Task: estimate the r2SCAN result for the (331) facet of PdH (palladium hydride) (Fm3̄m, no. 225) (top layer half a layer of H, then Pd).
Answer: change in distance of the outermost H atoms from the slab midplane on relaxation -0.27 Å

Q: What does r2SCAN give for a (110)-oriented Li₂PtIn surface (F4̄3m, no. 216) (top layer Li₂PtIn, then Li₂PtIn)?
A: The change in distance of the outermost Pt atoms from the slab midplane on relaxation is -0.28 Å and the change in distance of the outermost In atoms from the slab midplane on relaxation is 0.12 Å.

Q: What does r²SCAN+rVV10 give for a (0001)-oriented Pr₃TiSb₅ surface (P6₃/mcm, no. 193) (top layer half a layer of TiSb₂, then Pr₃Sb₃)?
A: The change in distance of the outermost Ti atoms from the slab midplane on relaxation is -0.45 Å and the change in distance of the outermost Sb atoms from the slab midplane on relaxation is -0.19 Å.

Q: What does r²SCAN+rVV10 give for a (001)-oriented ScSe₅ surface (Cmcm, no. 63) (top layer Se, then Se and ScSe)?
A: The change in distance of the outermost Se atoms from the slab midplane on relaxation is -0.59 Å.

Q: What does r2SCAN give for a (011̄8)-oriented Hf₃NbC₄ surface (R3̄m, no. 166) (top layer Hf₃NbC₄, then Hf₃NbC₄)?
A: The change in distance of the outermost C atoms from the slab midplane on relaxation is 0.00 Å, the change in distance of the outermost Hf atoms from the slab midplane on relaxation is -0.07 Å and the change in distance of the outermost Nb atoms from the slab midplane on relaxation is -0.22 Å.

Q: What does r2SCAN give for a (022̄1)-oriented Fe₃Ni surface (R3̄m, no. 166) (top layer Fe₃Ni, then Fe₃Ni)?
A: The change in distance of the outermost Fe atoms from the slab midplane on relaxation is 0.01 Å and the change in distance of the outermost Ni atoms from the slab midplane on relaxation is -0.10 Å.

Q: What does r2SCAN give for a (001)-oriented Cu₃AsSe₂S₂ surface (C2, no. 5) (top layer half a layer of Cu, then Se)?
A: The change in distance of the outermost Cu atoms from the slab midplane on relaxation is -1.04 Å.

Q: What does r2SCAN give for a (221̄)-oriented beta-ruthenium tetraphosphide surface (top layer 2 P, then Ru₃P₈)?
A: The change in distance of the outermost P atoms from the slab midplane on relaxation is 0.02 Å.

Task: estimate the r2SCAN result for a (010)-oriented La₂Al₂Ge surface (Cmcm, no. 63) (top layer La, then Ge).
Answer: change in distance of the outermost La atoms from the slab midplane on relaxation -0.13 Å

Task: estimate the r²SCAN+U result for the (001) surface of BaV3O8 (P21/m) (ending in O over O and V).
Answer: change in distance of the outermost O atoms from the slab midplane on relaxation 0.05 Å

Task: estimate the r2SCAN result for the (010) surface of SrZr(PO4)2 (P-1) (ending in Sr over O).
Answer: change in distance of the outermost Sr atoms from the slab midplane on relaxation -0.31 Å

Task: estimate the r2SCAN result for the (150) surface of TlFe2S2 (Cmcm) (ending in S over TlFe2).
Answer: change in distance of the outermost S atoms from the slab midplane on relaxation -0.11 Å

Task: estimate the r²SCAN+rVV10 result for the (0001) facet of hexagonal graphite (carbon) (top layer C, then C).
Answer: change in distance of the outermost C atoms from the slab midplane on relaxation 0.02 Å

Task: estimate the r²SCAN+rVV10 result for a (112̄0)-oriented CdInAsS surface (R3m, no. 160) (top layer CdInAsS, then CdInAsS).
Answer: change in distance of the outermost Cd atoms from the slab midplane on relaxation -0.54 Å, change in distance of the outermost In atoms from the slab midplane on relaxation -0.46 Å, change in distance of the outermost As atoms from the slab midplane on relaxation 0.40 Å and change in distance of the outermost S atoms from the slab midplane on relaxation -0.05 Å

Q: What does r2SCAN give for a (101)-oriented rutile titanium dioxide surface (top layer O, then Ti)?
A: The change in distance of the outermost O atoms from the slab midplane on relaxation is -0.04 Å.

Q: What does r²SCAN+U give for a (110)-oriented KNiGa₂(PO₄)₃·2H₂O surface (C2/c, no. 15) (top layer O, then H, half a layer of O and P)?
A: The change in distance of the outermost O atoms from the slab midplane on relaxation is 0.47 Å.